{"formula": "4H-SiC", "case": "complex formed by P at the C position and N at the C position, 4H polytype, charge +1, spin 1/2, on the hexagonal site of C and the hexagonal site of C, about C1 symmetry, nucleus: C with 4 Si at 1.87 to 1.89 Å, 3.26 Å from the atom with the most spin", "xc": "DD-PBE0 on HSE06 geometries", "remark": "sensitive to the k-mesh; rough, as it's sensitive to the k-mesh", "A_iso(¹³C) [MHz]": 24.2, "axial component b of the carbon-13 hyperfine tensor (A∥ = a + 2b) [MHz]": 1.64}
{"formula": "cubic diamond (C)", "case": "Cl at a substitutional site, charge -2, spin 1/2, about Cs symmetry, nucleus: C with 4 C at 1.53 to 1.55 Å, 2.34 Å from the atom with the most spin, mean of 2 alike", "xc": "HSE", "A_iso(¹³C) [MHz]": 37.4, "axial component b of the carbon-13 hyperfine tensor (A∥ = a + 2b) [MHz]": 2.54, "net unpaired spin inside the atomic Voronoi polyhedron [electrons]": 0.028, "l = 0 projected spin population in the atom's PAW sphere [electrons]": 0.005, "local p-channel spin population (PAW-sphere projection) [electrons]": 0.011}